Simulation summary

* MoWAl (Cmcm): hybrid DFT (HSE06) enthalpy of formation -0.03 eV/atom
* ordered Rb$_{0.5}$K$_{1.5}$TlI$_{3}$ (C2, monoclinic): SOGGA enthalpy of formation -1.29 eV/atom
* Ga$_{2}$SiSe (I$\bar{4}$2d, tetragonal): hybrid DFT (HSE06) enthalpy of formation -0.31 eV/atom
* Hf$_{2}$WS$_{3}$Se$_{3}$ (P3m1, trigonal): vdW-DF-C09 (remark: doubtful: it includes the strain energy of another functional's geometry) enthalpy of formation -1.20 eV/atom
* ordered CaZn$_{0.75}$Hg$_{0.25}$As (P1, triclinic): DFT (LDA) (remark: doubtful: it includes the strain energy of another functional's geometry) enthalpy of formation -0.78 eV/atom
* Ta$_{2}$Nb$_{3}$TiC$_{6}$ (P3m1, trigonal): DFT (r2SCAN) enthalpy of formation -0.78 eV/atom
* AgCu$_{2}$Zn$_{4}$ (I4/mmm, tetragonal): PET-OMAD-S (machine-learned potential) enthalpy of formation -0.03 eV/atom
* Sb4AlN5 (I-4m2): hybrid DFT (HSE06) enthalpy of formation 0.59 eV/atom
* AgInSSe (Cc, monoclinic): PET-OMAD-S (machine-learned potential) enthalpy of formation -0.40 eV/atom
* Fe2AsPTe2 (P-1): N12 enthalpy of formation -0.46 eV/atom
* Ta$_{2}$NbGe$_{2}$ (P4/mbm, tetragonal): DFT (r2SCAN) enthalpy of formation -0.36 eV/atom
* NaCl-type magnesium selenide: RPA@r2SCAN enthalpy of formation -1.52 eV/atom [lab value: formation enthalpy -272 kJ/mol (NaCl type (B1), 298 K)]